Simulation summary

- MoSi2 (molybdenum disilicide), [3-31]-oriented step edge on the (110) face, C11b structure, unreconstructed, one layer high, from the vicinal (4 3 -3) surface with terraces 7.9 Å wide, for the Mo atom with 9 neighbours within 3.13 Å: PBEsol outward displacement from the bulk position normal to the vicinal surface -0.03 Å, mean bond-length relaxation (d − d_bulk)/d_bulk -0.6 %, mean energy of the filled d states (EF set to zero) -2.57 eV